Calculated properties

Ti$_2$TaSiC$_4$ (P3m1, #156), at 4.5 GPa by v2-sregTM → average DOS within approximately ±0.2 eV of the Fermi level 0.457 states/eV per atom
delafossite PdCoO2 (R-3m) by r2SCAN+rVV10 → average DOS within approximately ±0.2 eV of the Fermi level 0.127 states/eV per atom
MgSe$_2$ (R$\bar{3}$m, #166) by AM05 → average DOS within approximately ±0.2 eV of the Fermi level 0.116 states/eV per atom
NbHf$_2$CN$_2$ (I4mm, #107) by HSE12s+SOC → average DOS within approximately ±0.2 eV of the Fermi level 0.256 states/eV per atom
WTaRu6 (P-6m2) by DFT-PBEsol → average DOS within approximately ±0.2 eV of the Fermi level 1.286 states/eV per atom, shear modulus (VRH average) 146.3 GPa, Hill Young's modulus E$_H$ 380.9 GPa, C$_{11}$ 494.8 GPa, C$_{12}$ 236.0 GPa, C$_{13}$ 215.3 GPa
WHf$_3$N$_4$ (Cmmm, #65) by r2SCAN+rVV10 → average DOS within approximately ±0.2 eV of the Fermi level 0.257 states/eV per atom
indium(I) sulfide (Cmcm, #63) by optB86b-vdW → average DOS within approximately ±0.2 eV of the Fermi level 0.230 states/eV per atom
Zr$_2$Hf$_2$CN$_3$ (P4/mmm, #123) by DFT-PBEsol → average DOS within approximately ±0.2 eV of the Fermi level 0.274 states/eV per atom, shear modulus (VRH average) 175.3 GPa, Hill Young's modulus E$_H$ 432.2 GPa, C$_{11}$ 588.9 GPa, C$_{12}$ 110.6 GPa, C$_{13}$ 108.3 GPa
V$_2$TaS$_5$Se (P3m1, #156) by rVV10 → average DOS within approximately ±0.2 eV of the Fermi level 0.560 states/eV per atom, spin polarization near the Fermi level -34.82 %, shear modulus (VRH average) 27.74 GPa, Hill Young's modulus E$_H$ 70.27 GPa, C$_{11}$ 168.0 GPa, C$_{12}$ 54.53 GPa
ordered SrAl$_{0.5}$In$_{1.5}$ (Cm, #8) by TPSS → average DOS within approximately ±0.2 eV of the Fermi level 0.361 states/eV per atom
PbGe$_3$C$_2$ (P3m1, #156), at 5 GPa by DFT-PBEsol (remark: doubtful) → average DOS within approximately ±0.2 eV of the Fermi level 0.179 states/eV per atom
BiZr$_2$Sb (R3m, #160) by r2SCAN-L → average DOS within approximately ±0.2 eV of the Fermi level 0.330 states/eV per atom, mean magnitude of the group velocity on the Fermi surface 2.734 10⁵ m/s